Computed values

DFT (PBEsol) predicts that Na6ZnSn2(010) surface (space group C2/m) (10.9 Å film) has a ⟨d_NN⟩ of 2.916 Å, an extent of the slab's atomic coordinates along the surface normal of 8.463 Å and a minimum interatomic distance of 2.553 Å.
DFT (PBE) predicts that NbW(010) surface (space group Cmmm) (11.4 Å film) has a ⟨d_NN⟩ of 2.760 Å, an extent of the slab's atomic coordinates along the surface normal of 9.188 Å and a minimum interatomic distance of 2.690 Å.
PBE+D3(BJ) gives a two-dimensional crystal of 4H-SnS2 (5 layers) a ⟨d_NN⟩ of 2.580 Å, a vertical distance between the top and bottom atoms of 26.30 Å and a mean interlayer distance of 5.836 Å.
DFT (PBEsol) predicts that a (110) slab of monteponite (CdO) (8.3 Å film) has a ⟨d_NN⟩ of 2.287 Å, an extent of the slab's atomic coordinates along the surface normal of 6.494 Å and a minimum interatomic distance of 2.259 Å.
DFT (PBEsol) gives HfZrCu(100) surface (space group I4mm) (9.5 Å film) a ⟨d_NN⟩ of 2.749 Å, an extent of the slab's atomic coordinates along the surface normal of 7.694 Å and a minimum interatomic distance of 2.708 Å.
DFT (PBE) gives LuScPt2Bi2(11-20) surface (space group R3m) (7.0 Å film) a ⟨d_NN⟩ of 2.779 Å, an extent of the slab's atomic coordinates along the surface normal of 5.266 Å and a minimum interatomic distance of 2.628 Å.
DFT (r2SCAN) predicts that Zr2Fe(101) surface (space group I4/mcm) (10.4 Å film) has a ⟨d_NN⟩ of 2.556 Å, an extent of the slab's atomic coordinates along the surface normal of 8.927 Å and a minimum interatomic distance of 2.495 Å.
DFT (PBEsol) gives Ga2AlSb3(100) surface (space group Imm2) (4.3 Å film) a ⟨d_NN⟩ of 2.609 Å, an extent of the slab's atomic coordinates along the surface normal of 2.785 Å and a minimum interatomic distance of 2.601 Å.
DFT (PBEsol) gives the (10-10) surface of Cd3Hg3S3TeSe2 (space group P31m) (12.8 Å film) a ⟨d_NN⟩ of 2.543 Å, an extent of the slab's atomic coordinates along the surface normal of 11.35 Å and a minimum interatomic distance of 2.448 Å.
DFT (PBE) gives the (010) surface of HfZrO4 (space group P21/m) (3.6 Å film) a ⟨d_NN⟩ of 1.996 Å, an extent of the slab's atomic coordinates along the surface normal of 1.925 Å and a minimum interatomic distance of 1.993 Å.
DFT (PBE) gives Ta2AsP(010) surface (space group Imm2) (3.4 Å film) a ⟨d_NN⟩ of 2.463 Å, an extent of the slab's atomic coordinates along the surface normal of 4.809 Å and a minimum interatomic distance of 2.425 Å.
rev-vdW-DF2 gives a two-dimensional crystal of α-SnO (space group P4/nmm) (4 layers) a ⟨d_NN⟩ of 2.245 Å, a vertical distance between the top and bottom atoms of 16.98 Å and a mean interlayer distance of 4.879 Å.
DFT (PBE) gives GaSe(11-20) surface (space group P63/mmc) (7.7 Å film) a ⟨d_NN⟩ of 2.595 Å, an extent of the slab's atomic coordinates along the surface normal of 7.055 Å and a minimum interatomic distance of 2.468 Å.
DFT (r2SCAN) predicts that the (100) surface of YRu2Si2 (space group I4/mmm) (6.2 Å film) has a ⟨d_NN⟩ of 2.496 Å, an extent of the slab's atomic coordinates along the surface normal of 4.183 Å and a minimum interatomic distance of 2.322 Å.
DFT (PBEsol) gives the (111) surface of Co3Fe (space group Pm-3m) (4.0 Å film) a ⟨d_NN⟩ of 2.394 Å, an extent of the slab's atomic coordinates along the surface normal of 1.965 Å and a minimum interatomic distance of 2.388 Å.
DFT (LDA) gives a (0001)-oriented film of Si3N4 (about 7 Å thick, with As for the outermost N) a ⟨d_NN⟩ of 1.781 Å, a vertical distance between the top and bottom atoms of 8.214 Å and a substituent–host nearest-neighbor distance in the film of 2.795 Å.
DFT (PBEsol) predicts that FeCoB(010) surface (space group Ima2) (10.0 Å film) has a ⟨d_NN⟩ of 2.035 Å, an extent of the slab's atomic coordinates along the surface normal of 8.963 Å and a minimum interatomic distance of 1.849 Å.
DFT (PBE) gives VNbO4(100) surface (space group P-421m) (7.1 Å film) a ⟨d_NN⟩ of 1.903 Å, an extent of the slab's atomic coordinates along the surface normal of 6.756 Å and a minimum interatomic distance of 1.853 Å.
DFT (PBEsol) gives a (110) slab of anatase (TiO2) (4.0 Å film) a ⟨d_NN⟩ of 1.823 Å, an extent of the slab's atomic coordinates along the surface normal of 2.798 Å and a minimum interatomic distance of 1.784 Å.
DFT (PBEsol) predicts that a (010)-oriented film of ZrNi (about 15 Å thick, with Ti for the outermost Zr) has a ⟨d_NN⟩ of 2.551 Å, a vertical distance between the top and bottom atoms of 12.01 Å and a substituent–host nearest-neighbor distance in the film of 2.454 Å.
DFT (r2SCAN) gives CrTaO4(110) surface (space group I41md) (4.6 Å film) a ⟨d_NN⟩ of 1.867 Å, an extent of the slab's atomic coordinates along the surface normal of 4.227 Å and a minimum interatomic distance of 1.845 Å.
DFT (PBE) predicts that ReRu3(0001) surface (space group P63/mmc) (8.7 Å film) has a ⟨d_NN⟩ of 2.568 Å, an extent of the slab's atomic coordinates along the surface normal of 6.369 Å and a minimum interatomic distance of 2.556 Å.
DFT (PBE) gives TiMoRe2(110) surface (space group Fm-3m) (8.8 Å film) a ⟨d_NN⟩ of 2.631 Å, an extent of the slab's atomic coordinates along the surface normal of 6.751 Å and a minimum interatomic distance of 2.590 Å.
DFT (LDA) gives ZrSnS4(110) surface (space group Imma) (5.1 Å film) a ⟨d_NN⟩ of 2.423 Å, an extent of the slab's atomic coordinates along the surface normal of 3.044 Å and a minimum interatomic distance of 2.399 Å.
DFT (r2SCAN) predicts that NiSi(100) surface (space group Pmmn) (13.3 Å film) has a ⟨d_NN⟩ of 2.300 Å, an extent of the slab's atomic coordinates along the surface normal of 11.83 Å and a minimum interatomic distance of 2.229 Å.
DFT (PBEsol) gives Li2CaGeO4(100) surface (space group I-42m) (7.7 Å film) a ⟨d_NN⟩ of 1.869 Å, an extent of the slab's atomic coordinates along the surface normal of 7.090 Å and a minimum interatomic distance of 1.747 Å.
DFT (PBE) predicts that HfCoNiSi2(100) surface (space group I-4m2) (7.5 Å film) has a ⟨d_NN⟩ of 2.321 Å, an extent of the slab's atomic coordinates along the surface normal of 6.012 Å and a minimum interatomic distance of 2.203 Å.
DFT (PBEsol) predicts that the (0001) surface of Mg2Pt3O8 (space group R-3m) (4.8 Å film) has a ⟨d_NN⟩ of 1.942 Å, an extent of the slab's atomic coordinates along the surface normal of 2.966 Å and a minimum interatomic distance of 1.900 Å.
DFT (PBEsol) predicts that the (11-20) surface of InGaO3 (space group R3c) (10.5 Å film) has a ⟨d_NN⟩ of 1.940 Å, an extent of the slab's atomic coordinates along the surface normal of 9.701 Å and a minimum interatomic distance of 1.834 Å.
DFT (PBE) gives 2H-GaCuO2(10-10) surface (13.1 Å film) a ⟨d_NN⟩ of 1.895 Å, an extent of the slab's atomic coordinates along the surface normal of 12.17 Å and a minimum interatomic distance of 1.856 Å.
DFT (PBEsol) gives SbSe3(100) surface (space group P4/mmm) (11.6 Å film) a ⟨d_NN⟩ of 2.710 Å, an extent of the slab's atomic coordinates along the surface normal of 8.870 Å and a minimum interatomic distance of 2.522 Å.
DFT (PBEsol) gives chalcopyrite CuGaSe2(110) surface (7.9 Å film) a ⟨d_NN⟩ of 2.362 Å, an extent of the slab's atomic coordinates along the surface normal of 6.671 Å and a minimum interatomic distance of 2.309 Å.